Within rev-vdW-DF2, the reaction of adsorbed cyclo[CH(O)CHCHCH2CHCH] with adsorbed O to adsorbed cyclo[CH(O)CHCHCHCHCH] and OH on Ir(100) is found to have a C-H bond length in the transition state (breaking bond) of 1.31 Å, a d(H–O) at the transition state for the incipient bond of 1.19 Å, a magnitude of the imaginary vibrational wavenumber at the saddle point, slab kept rigid of 951 cm⁻¹, a transition-state net Bader charge of the adsorbate of -1.04 e and a change in forward activation energy on including zero-point energy of -0.15 eV.
Within HSE06 ΔSCF on r2SCAN+rVV10 geometries, a C atom (bonded to H, O and 2 C) of intact adsorbed AlMe2(OiPr) on clean β-Si3N4(0001) surface (coverage 0.67 per nm²) (remark: its lab check passed, but had no case like this; the surface is metastable, as it has a lower form; at best metastable, as a reacted form is lower) is found to have a C 1s binding energy (referenced to the vacuum level of the adsorbate-free surface, calibrated to one measured line) of 292.88 eV.
Al_W–V_S complex in free-standing monolayer 2H-WS2 was studied in r2SCAN+rVV10 (remark: such values missed their lab check), where its E(−/2−) - E_VBM equals 2.31 eV, its E_CBM - E(−/2−) equals -0.34 eV and its ε(-1/-2) vs. vacuum equals -3.64 eV.
In diffusion along the coincidence interface of Rh(111) with Al-terminated α-Al2O3(0001) (matched at 3:1 surface cells, rotated by 30°, Al2O3 strained by -2.2% and -2.2%) was studied in r2SCAN (remark: this method missed its lab check; an idealized interface; the cell's two interfaces act on each other across the thin layer), where its migration energy of the In–vacancy pair on Rh sites along [-101] equals 1.82 eV and its migration energy of the In–vacancy pair on Rh sites along [1-21] equals 1.82 eV.
Within rev-vdW-DF2//r2SCAN+rVV10, the reaction SiH2* → SiH* + H* (further dissociation; following SiH4 → SiH3* + H* and then SiH3* → SiH2* + H*; the grafted Si is bonded to three Cu of the surface) on bare Cu(111) (0.88 nm² cell) (remark: not checked against measurements) is found to have a reaction energy of 0.00 eV and a ΔEr to the product at the lowest-energy site found of -0.08 eV.
Within r2SCAN on r2SCAN+rVV10 geometries, a vacuum-separated Hf0.5Zr0.5O2 (101) slab containing 8 cation planes and constructed from the non-centrosymmetric orthorhombic structure (space group Pca2_1) (polar axis c, Hf and Zr in alternate planes, with 2 H2O taken up on each face per 37 Å² cell) (remark: not checked against measurements; it may have no barrier to the lower form; sensitive to the arrangement of H; only metastable) is found to have an E_vac at the face with positive polarisation charge referenced to E_vac at the face with negative polarisation charge of -2.01 eV.
Within DD-r2SCAN, Ag on Zn's site next to a vacancy of Zn in wurtzite ZnO (P63mc) (net spin 2 μB at charge +1 and 1 μB at charge 0) (remark: the spin is unsure; the carrier changes its orbital on the way; other motions may carry the capture; such barriers missed their lab check, and real ones can be far lower) is found to have a nonradiative electron capture barrier in the Marcus approximation, charge state +1 before capture of 1.29 eV.
Within r2SCAN on HSE06 geometries, the N–Y complex (N_O–Y_Al) in corundum (aluminium oxide) (charge 0, spin 1/2, about C1 symmetry, nucleus: Y with 5 O at 2.06 to 2.28 Å and 1 N at 2.31 Å, part of the defect, 2.31 Å from the atom with the most spin) is found to have a net unpaired spin inside the atomic Voronoi polyhedron of 0.026 electrons.
Within ωB97M-V//r2SCAN+rVV10, the ligand transfer Cl* + HI → I* + HCl, which hands I to a top Hf atom (originally bonded to 4 O and 3 Cl) on Cl-covered monoclinic HfO2(-111), 9.2 Cl atoms/nm² (1.31 nm² cell) (remark: r2SCAN+rVV10 missed its lab check on barriers; a far lower form of the product probably exists; a lower path may exist; includes the strain of a crowded layer; the saddle may be that of another motion) is found to have a reverse activation barrier relative to the adsorbed products of 0.24 eV.
Within ωB97M-V/SMD//B3LYP-D4, the third intermediate in the aqueous cleavage of the Si-Si bond of SiF2-Si on an edge of a ten-atom cage cut from silicon and capped with H, as on a (100) face (a cluster model of silicon) by NH2O⁻ (3 further explicit waters, etchant at 1 mol/L, associative path; at this point: adduct) is found to have a Wiberg index of the scissile Si–Si bond to the leaving group of 0.71, an IAO partial charge of the central Si of 1.38 e and an IAO charge on the leaving Si of -0.10 e.
Within HSE06, O-site Se (Se_O) in monoclinic gallia (charge +1, spin 1/2, on the O site with 3 Ga at a mean 1.91 Å, about C1 symmetry, nucleus: O with 3 Ga at 1.88 to 2.03 Å, 2.56 Å from the atom with the most spin) (remark: this charge is never the stable one) is found to have a ¹⁷O isotropic hyperfine coupling constant of -79.5 MHz, a ¹⁷O anisotropic hfi parameter (A∥ − a)/2 of -35.4 MHz, a quadrupolar coupling constant χ of oxygen-17 of 3.94 MHz, an EFG asymmetry parameter η of 0.49, a net unpaired spin inside the atomic Voronoi polyhedron of 0.215 electrons and a s-projected spin magnetization within the atom's PAW sphere of 0.011 electrons.
H interstitial close to the Si(001)/HfSiO4 interface (7.9 Å into the Si from interface 2, the lower (001) face of Si against HfSiO4, bonded to 2 Si at charge +1, bonded to 1 Si at charge -1) was studied in HSE06 (remark: one site in one model), where its net spin polarization N↑ − N↓ in charge state 0 equals 1 μB, its distance from the H atom to its nearest bonded neighbor, Si, in the 0 charge state equals 1.624 Å, its IAO atomic charge of H for the defect in charge state 0 equals -0.11 e and its largest atomic Hirshfeld spin population, on Si, charge state 0 equals 0.19 μB.
The removal of one surface atom as AlF3(g) on F-covered AlN(10-10) at a coverage of 13.0 F atoms/nm², starting from the clean surface (0.93 nm² cell) was studied in r2SCAN+rVV10 (remark: not checked against measurements; a rebuilt layer, which a real surface needn't reach; an upper bound; not fully relaxed), where its energy of removal at the most favourable site found, using surface ligands where any are needed equals 4.04 eV.
A C atom (in C9H24N3Zr; bonded to 2 H, N and C; one of 3 alike) of the adsorbed product of the step O-H* + Zr(NEtMe)4 → O-Zr(NEtMe)3* + HNEtMe on a-Ta2O5 with OH coverage of 4.7 nm⁻² (coverage 0.79 per nm²) was studied in PBEsol ΔSCF on r2SCAN+rVV10 geometries (remark: its lab check passed, but had no case like this; one small patch, and a learned potential made the glass; the surface is metastable, as it has a lower form; the product may have lower forms), where its C 1s binding energy (referenced to the vacuum level of the adsorbate-free surface, calibrated to one measured line) equals 290.05 eV.
An O atom (bonded to 3 Si at 1.75 to 1.76 Å; 4.2 Å from the defect's centre; 3.1 Å into the amorphous SiO2 from the interface at the Si face (0001) of 4H-SiC) at an O vacancy (charge +2; 5.4 Å into the amorphous SiO2 from the interface at the C face (000-1) of 4H-SiC) in a stack of nitrided SiO2 layer on the basal faces of 4H-SiC was studied in HSE06 (remark: one small model of the interface; not converged with the cell's size), where its ground-state IAO charge of O equals -0.87 e.
Within HSE06-D3(BJ)//r2SCAN+rVV10, the etch reaction ZnCl2(s) + SMe2(g) → ZnCl2(SMe2)(g) of periodic bulk crystal of ZnCl2 (Pna21) (remark: only r2SCAN+rVV10 has a lab check's verdict) is found to have an overall reaction energy per removed atom of 0.79 eV.
La on Zr's site next to Y on Zr's site in monoclinic ZrO2 (P21/c) (charge 0) was studied in r2SCAN, where its 2-atom average QTAIM charge for the lower-valued of 2 kinds of O site 3.2 Å from the defect centre equals -1.36 e, its Bader charge on a single O atom at 3.2 Å from the defect centre, the higher of 2 distinct values there equals -1.29 e, its Bader atomic charge at a single O site (distance to defect centre: 3.4 Å) equals -1.29 e, its Bader atomic charge at a single O site (distance to defect centre: 3.6 Å) equals -1.38 e, its average Bader charge of 2 O atoms 4.0 Å from the defect center equals -1.36 e and its Bader atomic charge at a single O site (distance to defect centre: 4.4 Å) equals -1.35 e.
An O atom (bonded to 4 Zn; 3.20 Å from the defect) at an O vacancy holding two H (charge +2; as one H on metal and a hydroxyl; the missing O was bonded to 4 Zn; nearest metals Zn at 1.9 Å, Zn at 1.9 Å, Zn at 2.3 Å, Zn at 2.9 Å and Zn at 3.1 Å) in a-GaZnO (Ga:Zn = 1:5) was studied in r2SCAN (remark: not checked against measurements; a learned potential made the glass; without the cell's charged background, about 0.2 eV higher per unit of positive charge; with the core hole its sign may differ), where its O 1s binding energy shift in the initial-state approximation, relative to the O mean in the pristine film equals 0.01 eV and its O 1s binding energy shift in the initial-state approximation, relative to the same atom without the defect equals 0.00 eV.
Within RPBE on r2SCAN geometries, an excess Na atom in non-crystalline Ru46W28N26 (relaxed from the largest voids, mean over sites) (remark: the same calculation in r2SCAN missed its lab check; a learned potential made the glass; the glass settled further at some sites; other atoms move most in some hops; single hops understate the barrier to diffusion) is found to have a lowest single-hop migration barrier of 1.41 eV and a dissolution energy at the saddle point of the lowest-barrier hop, relative to bulk Na of 2.23 eV.
Within PBEsol ΔSCF on r2SCAN+rVV10 geometries, an O atom (in BHO; bonded to H and B; accepting an H bond from O, donating an H bond to O) of the adsorbed product of the step O-H* + O-B(OH)2* → (O)2B(OH)* + H2O (earlier: BCl3 binds at O-H and loses Cl as HCl, then H2O replaces the grafted group's Cl with OH, releasing HCl (twice)) on a-SiO2 with OH coverage of 4.1 nm⁻² (coverage 0.69 per nm²) (remark: not checked against measurements; one small patch, and a learned potential made the glass; the surface is metastable, as it has a lower form; the product may have lower forms) is found to have an O 1s chemical shift referenced to the oxygen atom bonded to 2 H in the free H2O molecule of -1.09 eV.
Within r2SCAN, an O atom (bonded to 3 In and 1 Zn; 3.14 Å from the defect) at an O vacancy holding one H (charge -1; as H on metal; the missing O was bonded to 2 In and 1 Zn; nearest metals In at 1.5 Å, In at 1.8 Å, Zn at 2.1 Å, Ga at 3.3 Å and Zn at 3.5 Å) in amorphous InGaZnO4 of low density (5.24 g/cm³) (remark: such values missed their lab check; a learned potential made the glass; it may ionize in a larger cell; metals trap two of the electrons, and in HSE06 such forms are almost never as stable as charge +1) is found to have a ¹⁷O C_Q of 2.42 MHz and an EFG asymmetry parameter η of 0.76.
Within BEEF-vdW + harmonic transition-state theory on rescaled rev-vdW-DF2 geometries and vibrations, inward diffusion of B at the Si-terminated hexagonal MoSi2(10-11) surface (1.4 B atoms/nm², from its most stable site on the surface to that up to 2.15 Å deep) (remark: not checked against measurements) is found to have a log₁₀ k (T = 200 °C, k in s⁻¹) of 0.3, a log₁₀ k (T = 300 °C, k in s⁻¹) of 2.6 and a log₁₀ k (T = 400 °C, k in s⁻¹) of 4.2.
An O atom (bonded to 3 In and 1 Ga at 1.82 to 2.44 Å) in amorphous In-Ga oxide (In:Ga = 3:1) (defect-free, quenched sample 8) was studied in LAK on r2SCAN geometries (remark: such values missed their lab check; a learned potential made the glass), where its ¹⁷O C_Q equals 2.80 MHz.
The bound I–vacancy pair, with the vacancy on the C site, in tantalum monocarbide (Fm-3m) (I next to 6 Ta and 12 C, including the vacancy's formation, I taken from I2 gas, removed C referred to the pure element) was studied in r2SCAN+rVV10 on rescaled r2SCAN geometries (remark: not checked against measurements; the small cell strains the trapped impurity, raising its energy), where its solution energy without ZPE correction equals 9.23 eV and its E_sol incl. r2SCAN ZPE equals 9.26 eV.
Within rev-vdW-DF2, adsorbed H2 on the mixed Ru/Si-terminated (110) surface of CsCl-type RuSi with a precoverage of 15.4 F atoms per nm² (0.97 nm² cell) (remark: the surface itself rearranges; the layer rearranges into a lower form than its reference; an adsorbed state may be short-lived; the layer has a lower arrangement that the search missed; the search may have missed a lower arrangement of the layer; may include a further rebuilding of the surface; the layer is metastable) is found to have a q_Bader(ads) of 0.03 e, a work-function difference between the surface with and without the adsorbate of -0.09 eV and an upper end of the adsorbate's harmonic vibrational spectrum of 2523 cm⁻¹.
Within RPBE at r2SCAN's lattice, Ga on In's site next to N on O's site in bixbyite In2O3 (Ia-3) (charge +2, C1 symmetry, local vibrational mode: the highest of 2, mainly a stretch of O-N) (remark: its lab check passed, but had no case like this) is found to have a harmonic vibrational wavenumber of 1041 cm⁻¹.
Within r2SCAN, a Ga atom (bonded to 4 O; 2.37 Å from the defect) at interstitial H (charge -1; as a hydroxyl; nearest metals Ga at 2.4 Å, Ga at 2.5 Å, In at 3.1 Å, Ga at 3.3 Å and Ga at 3.3 Å) in non-crystalline In–Ga–Zn oxide with [In]:[Ga]:[Zn] = 1:2:1 (remark: such values missed their lab check; a learned potential made the glass; metals trap two of the electrons, and in HSE06 such forms are almost never as stable as charge +1; includes a lasting rearrangement of the glass) is found to have a ⁷¹Ga QCC (C_Q) of -8.5 MHz and an EFG asymmetry parameter η of 0.48.
Within r2SCAN, Ir diffusing by the vacancy mechanism in copper dialuminide (I4/mcm) (starting from Ir on Al's site and a vacancy of Al, whose lowest pair has Ir moved to Cu's site) (remark: this method missed its lab check; a lower, disordered structure isn't counted) is found to have an activation energy of diffusion at a fixed vacancy concentration of 0.91 eV.
Within ωB97M-V/C-PCM//B3LYP-D4, the aqueous cleavage of the B-N bond of B(NH2)(OH)-NHB(NH2)2 (a cluster model of boron nitride) by H3PO4 (3 further explicit waters, etchant at 1 mol/L, associative path) (remark: this method missed its lab check) is found to have a Gibbs free energy of the product complex relative to the separated reactants at 25 °C of -53.8 kJ/mol.
an adatom of I on free-standing monolayer 2H-MoSe2 was studied in dielectric-dependent range-separated hybrid r2SCAN, where its equilibrium charge state at midgap equals 0.00 e, its upper limit of the stable charge-state range equals 1 e and its lowest stable charge state equals -1 e.
Within rev-vdW-DF2, HCN* → CH* + N* on Si-terminated tetragonal WSi2(112) with 14.5 preadsorbed Si atoms/nm² (1.24 nm² cell) (remark: the surface itself rearranges; the search may have missed a lower arrangement of the layer) is found to have a C-N bond length in the transition state (breaking bond) of 2.08 Å, a magnitude of the imaginary vibrational wavenumber at the saddle point, slab kept rigid of 310 cm⁻¹, a transition-state net Bader charge of the adsorbate of -3.11 e and a change in forward activation energy on including zero-point energy of -0.07 eV.
An O atom (bonded to 3 Ga; 2.80 Å from the defect) at interstitial H (charge -1; as H on metal; nearest metals Ga at 1.5 Å, Ga at 2.7 Å, Ga at 2.8 Å, Ga at 3.2 Å and Zn at 3.4 Å) in a-GaZnO (Ga:Zn = 5:1) was studied in LAK on r2SCAN geometries (remark: such values missed their lab check; a learned potential made the glass; usually not the lowest form at this charge), where its ¹⁷O C_Q equals 5.23 MHz.